zincblende InP, Si interstitial (Si_i) / DFT-HSE06 (remark: the guest may have taken a host atom's site) / shortest Si–P separation, defect charge +4: 2.28 Å / shortest Si–P separation, defect charge 0: 2.27 Å